r2SCAN+rVV10 run on amorphous Ge30Te46Se24 (remark: a learned potential made the glass) finished: density (d) = 5.059 g/cm3, Young's modulus = 20.8 GPa, average coordination number = 2.63, bond length (mean) = 2.574 Å, formation energy per atom (E_form) = -0.0267 eV/atom